First-principles data

crystal	space group	theory	lowest optical phonon frequency at Γ [cm-1]	ω_max(Γ) with LO–TO splitting [cm-1]
NaBaBO3	C2/m	r2SCAN+rVV10	83	1316
sodium hexafluoroarsenate(V) (NaAsF6)	Pn-3	r2SCAN+rVV10	30	747